Calculated properties

Task: estimate the r2SCAN+rVV10 result for Fe3SiTe2 [P63/mmc].
Answer: softest optical mode frequency at q = 0 (negative if unstable) 18.47 1/cm